[r2SCAN meta-GGA] amorphous-phase InGaZnO₄, O atom (bonded to 1 In, 1 Ga and 2 Zn at 1.85 to 2.36 Å), defect-free, melt-quenched sample 4 (remark: such values missed their lab check; a learned potential made the glass): ¹⁷O quadrupole coupling C_Q (eQV_zz/h) = -3.25 MHz, η (EFG) = 0.81
[r2SCAN meta-GGA] gallium zinc oxide (amorphous, 2 Ga per 1 Zn), Ga atom (with a share of the trapped electrons; neighbours O at 1.88, 1.89 and 1.92 Å; nearest metal Ga at 2.59 Å; 1.58 Å from the defect) at an O vacancy (charge 0; the missing O was bonded to 2 Ga and 2 Zn; nearest metals Ga at 1.4 Å, Ga at 1.6 Å, Zn at 2.1 Å, Zn at 2.6 Å and Ga at 3.4 Å) (remark: such values missed their lab check; a learned potential made the glass): ⁷¹Ga quadrupolar coupling constant C_Q = -19.8 MHz, η (EFG) = 0.70